DFT results

Task: estimate the r2SCAN+U result for WMoO4 (Cmmm).
Answer: calculated Kane energy EP of the lowest direct interband transition 0.00 eV, calculated energy of the absorption threshold above the fundamental gap 1.05 eV, birefringence (λ = 589 nm) 1.018 and 589 nm refractive index 3.05

Task: estimate the r2SCAN result for In₂GaGeS₃ (No. 164).
Answer: calculated Kane energy EP of the lowest direct interband transition 0.19 eV

Q: What does r2SCAN+rVV10 give for Hg2CdSeS2 (Cmc21)?
A: The calculated Kane energy EP of the lowest direct interband transition is 5.19 eV.

Q: What does r2SCAN give for Mg2BeP2 (P63/mmc)?
A: The calculated Kane energy EP of the lowest direct interband transition is 0.00 eV.

Q: What does r2SCAN give for MoO₂Cl₂ (No. 12)?
A: The calculated Kane energy EP of the lowest direct interband transition is 0.00 eV.

Task: estimate the r2SCAN result for ZnGa₄Se₅ (No. 164).
Answer: calculated Kane energy EP of the lowest direct interband transition 2.70 eV

Task: estimate the r2SCAN result for LuBO₃ (No. 190) (gap: HSE06, wavelength: 589, thickness: 500).
Answer: calculated Kane energy EP of the lowest direct interband transition 0.00 eV

Task: estimate the r2SCAN+rVV10 result for patrónite (VS₄).
Answer: calculated Kane energy EP of the lowest direct interband transition 0.01 eV

Task: estimate the r2SCAN result for CaLaZnNbN4 (I-4).
Answer: calculated Kane energy EP of the lowest direct interband transition 0.16 eV

Q: What does r2SCAN give for GdAu₃O₆ (No. 88) (gap: HSE06, wavelength: 589, thickness: 500)?
A: The calculated Kane energy EP of the lowest direct interband transition is 0.00 eV.

Task: estimate the r2SCAN result for InSe (R3m).
Answer: calculated Kane energy EP of the lowest direct interband transition 3.36 eV

Q: What does r2SCAN+rVV10 give for BaNbF₇ (No. 11) (gap: HSE06, wavelength: 589, thickness: 500)?
A: The calculated Kane energy EP of the lowest direct interband transition is 0.02 eV.

Q: What does r2SCAN give for Ba₃ZrSnO₆ (No. 167)?
A: The calculated Kane energy EP of the lowest direct interband transition is 0.06 eV.

Task: estimate the r2SCAN+rVV10 result for Ga5As5H5IBr4 (Pmn21).
Answer: calculated Kane energy EP of the lowest direct interband transition 5.70 eV

Task: estimate the r2SCAN result for YNbO₃ (No. 29).
Answer: calculated Kane energy EP of the lowest direct interband transition 1.20 eV

Q: What does r2SCAN+rVV10 give for In₂SnSe₃ (No. 156)?
A: The calculated Kane energy EP of the lowest direct interband transition is 2.54 eV.

Task: estimate the r2SCAN+rVV10 result for DyHS (No. 194) (remark: 4f levels left out).
Answer: calculated Kane energy EP of the lowest direct interband transition 0.00 eV

Q: What does r2SCAN give for DyTaN2Se (P3m1) (remark: 4f levels left out)?
A: The calculated Kane energy EP of the lowest direct interband transition is 0.09 eV.

Q: What does r2SCAN+U give for Ti₂O₃ (No. 60)?
A: The calculated Kane energy EP of the lowest direct interband transition is 0.05 eV, the calculated energy of the absorption threshold above the fundamental gap is 0.06 eV, the birefringence (λ = 589 nm) is 0.150 and the 589 nm refractive index is 2.44.

Q: What does r2SCAN+U give for TiNb₃O₆ (No. 182)?
A: The calculated Kane energy EP of the lowest direct interband transition is 0.94 eV, the calculated energy of the absorption threshold above the fundamental gap is 0.06 eV, the birefringence (λ = 589 nm) is 0.931 and the 589 nm refractive index is 3.73.

Q: What does r2SCAN+U give for SmCuO₃ (No. 167) (remark: 4f levels left out)?
A: The calculated Kane energy EP of the lowest direct interband transition is 0.49 eV, the calculated energy of the absorption threshold above the fundamental gap is 0.28 eV, the birefringence (λ = 589 nm) is 0.345 and the 589 nm refractive index is 2.16.

Task: estimate the r2SCAN+rVV10 result for Li2BaSnS4 (I-42m).
Answer: calculated Kane energy EP of the lowest direct interband transition 0.00 eV

Q: What does r2SCAN give for Sr2AuO3 (C2/m)?
A: The calculated Kane energy EP of the lowest direct interband transition is 2.22 eV.

Task: estimate the r2SCAN+rVV10 result for K₈Pr₆Se₃S₁₂ (No. 3) (remark: 4f levels left out).
Answer: calculated Kane energy EP of the lowest direct interband transition 0.31 eV

Q: What does r2SCAN give for β-GaSe (P63/mmc)?
A: The calculated Kane energy EP of the lowest direct interband transition is 2.99 eV.

Task: estimate the r2SCAN+rVV10 result for ZrI₃ (No. 59).
Answer: calculated Kane energy EP of the lowest direct interband transition 0.01 eV

Task: estimate the r2SCAN+rVV10 result for Ba₃Ti₃O₆(BO₃)₂ (No. 189).
Answer: calculated Kane energy EP of the lowest direct interband transition 0.75 eV

Q: What does r2SCAN give for Hg₂WO₄ (No. 14)?
A: The calculated Kane energy EP of the lowest direct interband transition is 0.00 eV.

Q: What does r2SCAN give for Li₆BP(PO₄)₂ (No. 6)?
A: The calculated Kane energy EP of the lowest direct interband transition is 3.52 eV.

Task: estimate the r2SCAN+U result for FeCrO₃ (No. 161).
Answer: calculated Kane energy EP of the lowest direct interband transition 0.04 eV, calculated energy of the absorption threshold above the fundamental gap 0.05 eV, birefringence (λ = 589 nm) 0.039 and 589 nm refractive index 2.78

Q: What does r2SCAN+U+rVV10 give for CaCuO2 (Cmcm)?
A: The calculated Kane energy EP of the lowest direct interband transition is 0.00 eV and the calculated energy of the absorption threshold above the fundamental gap is 0.10 eV.

Task: estimate the r2SCAN result for RbTeO3 (I4mm) (gap: HSE06, wavelength: 589, thickness: 500).
Answer: calculated Kane energy EP of the lowest direct interband transition 2.31 eV